Calculated properties

We ran r2SCAN, against HSE06's band edges on O vacancy in zircon-type ScPO4 (I41/amd) and found that its oxygen vacancy donor level below the conduction band minimum is 3.92 eV and its deepest defect level measured from the nearest band edge is 2.78 eV. When an interstitial Cl atom in tetragonal barium copper phosphide BaCu8P4 (I4/m) is calculated with r2SCAN, the ΔV_rel(Cl_i) is 28.8 Å3 and the change in total magnetic moment of the cell on adding one Cl atom is 0.00 μ_B. When beta-AlNaO2 is calculated with r2SCAN+rVV10, the theoretical density is 2.80 g/cm^3, the energy relative to the most stable decomposition products is -95 meV atom⁻¹ and the cohesion energy is 5.49 eV per atom. When it is measured, the density is 2.693 g/cm³ (β). When the (11-20) surface of rhombohedral BiBa2SbO6 (R-3) is calculated with r2SCAN+rVV10 (remark: may be polar), the E_surf is 1.53 J/m². We ran HSE06 on triclinic gallium titanium selenide Ga11TiSe30 (P1) and found that its calculated energy gap is 2.20 eV. We ran r2SCAN+rVV10 on the (11-23) surface of rhombohedral Ga3O7P (R3m) (remark: may be polar) and found that its E_surf is 1.61 J/m². When the (100) surface of CrCo5 (Amm2) (slab: large) is calculated with RPBE, the H adsorption energy (RPBE) is -0.56 eV, the S adsorption energy (RPBE) is -2.24 eV and the DFT-RPBE ΔΔE_ads(H − S) is 1.68 eV. When orthorhombic AlZnAsSe (Pmn21) is calculated with DD-r2SCANH with spin-orbit coupling, the lowest direct band-to-band transition energy minus band gap in DD-r2SCANH is 0.00 eV. We ran r2SCAN+U ΔSCF, scaled to measurement on cubic Sr4LiB3N6 (Im-3m) and found that its est. first 4f-to-5d transition energy of Ce(III) in absorption is 2.66 eV. We ran r2SCAN+rVV10 on LaAsS (Pnma) and found that its E_f is -1.93 eV per atom. When PtGa8Ge3Br32 (C2/m) is calculated with rev-vdW-DF2, the mean atomic volume is 31.9 Å³ per atom. When orthorhombic SrIrIn2 intermetallic (Cmcm) is calculated with r2SCAN+rVV10, the E_f is -0.51 eV per atom. We ran DD-r2SCANH with spin-orbit coupling on monoclinic lanthanum tantalum nitride LaTaN3 (P21/c) and found that its calculated energy gap is 1.34 eV. When tetragonal tin oxide Sn3O4 (P42/mbc) is calculated with r2SCAN, the theoretical density is 5.94 g/cm^3, the energy relative to the most stable decomposition products is 32 meV atom⁻¹ and the cohesion energy is 4.55 eV per atom. We ran r2SCAN+rVV10 on orthorhombic potassium yttrium silver sulfide KY2AgS4 (Cmcm) and found that its E_f is -1.87 eV per atom. We ran r2SCAN+rVV10 on triclinic potassium indium telluride K3In2Te4 (P1) and found that its E_f is -0.88 eV per atom. When the (201) surface of orthorhombic ZrRhCu2 intermetallic (Pmmn) is calculated with the study of adsorption in HSE06 (starting from r2SCAN's structures), the ΔE_H* (HSE06) is -0.844 eV. We ran r2SCAN on Ni3Si (Pm-3m) and found that its root-mean-square Fermi speed ⟨v_F²⟩^(1/2) is 1.66 10⁵ m/s, its plasma energy along the a direction is 1.96 eV, its plasma frequency along the b axis is 1.96 eV and its ωp (E ∥ c) is 1.96 eV. We ran the study of a defect (r2SCAN+rVV10, against HSE06's band edges) on an interstitial Li atom in monoclinic barium bismuth oxide Ba7Bi4O (C2/m) and found that its defect formation energy (DFE) with EF at the center of the band gap, under defect-favoring growth conditions is -0.25 eV and its interstitial formation energy at mid-gap (elemental reference) is -0.82 eV. When hexagonal zirconium iron silicide ZrFe5Si3 (P63/m) is calculated with r2SCAN, the E_f is -0.34 eV per atom. When dysprosium aluminum garnet (Al5Dy3O12) is calculated with r2SCAN, the single-particle level of the hole polaron measured from the VBM is 2.01 eV and the stabilisation energy of the self-trapped hole relative to the delocalised hole is 0.648 eV. We ran r2SCAN on the (001) surface of orthorhombic titanium manganese germanide TiMnGe2 (Pbam) and found that its electron work function is 4.93 eV. When rhombohedral Ti3Co4Cu intermetallic (R-3m) is calculated with r2SCAN, the net magnetic moment μ is 0.00 μ_B/atom. When monoclinic ScSb15O24 (Pm) is calculated with r2SCAN, the E_f is -1.50 eV per atom.